With DFT (r2SCAN), we obtain for Ag₂ZnGeS₄ (P4̄2m, No. 111) a mean atomic volume of 21.4 Å³ per atom.
With DFT (r2SCAN), we obtain for NdNiAl4Ge2 (R-3m) an E_f of -0.56 eV atom⁻¹.